DFT results

1. PdAuSn$_8$ in #21, (010) surface, thickness t = 17.3 Å: r2SCAN meta-GGA electron work function 4.09 eV
2. Mg$_2$BrCl$_3$ in #12, atomically thin sheet, 2-layer-thick film: r2SCAN+rVV10 IP 8.22 eV